a mean-field microkinetic model on optB88-vdW//rev-vdW-DF2 (worse than guessing on published processes) run on thermal ALD of Mo on Mo(321) from MoOCl4, then O2, doses: 10 Pa for 2 s then 100 Pa for 10 s, with 5 s purges (remark: this model missed its lab check; every site acts as a step edge in the model; saturation is unsure, as dense layers rebuild the surface; no growth of Mo, with solid MoO2 favoured; that may be false, as this functional puts deposition too far uphill) finished: net GPC (Mo, 100 °C) = 0.00 atoms/nm², net GPC (Mo, 200 °C) = 0.00 atoms/nm², net GPC (Mo, 300 °C) = 0.00 atoms/nm², net GPC (Mo, 400 °C) = 0.00 atoms/nm²
a mean-field microkinetic model on RPBE//rev-vdW-DF2 (worse than guessing on published processes) run on thermal atomic layer deposition of MoSi₂ from MoOCl₄ followed by SiH₄ on the Si-terminated (112) surface of tetragonal MoSi₂, doses: 10 Pa for 2 s then 100 Pa for 10 s, with 5 s purges (remark: this model missed its lab check; some by-products' volatility is assumed; saturation is unsure, as dense layers rebuild the surface; etching, with solid SiO2 favoured; that may be false, as this functional puts deposition too far uphill; etching may be this functional's error) finished: net GPC (Mo, 200 °C) = -0.60 atoms/nm², net GPC (Si, 200 °C) = -1.2 atoms/nm²
a mean-field microkinetic model on r2SCAN+rVV10//rev-vdW-DF2 (worse than guessing on published processes) run on thermal ALD of Mo3Si on Si-terminated Mo3Si(110) from MoF6, then SiH2Cl2, doses: 10 Pa for 2 s then 100 Pa for 10 s, with 5 s purges (remark: this model missed its lab check; some by-products' volatility is assumed; saturation is unsure, as dense layers rebuild the surface; no growth of Mo3Si; that may be false, as this functional puts deposition too far uphill) finished: net GPC (Mo, 100 °C) = 0.081 atoms/nm², net GPC (Si, 100 °C) = 0.16 atoms/nm²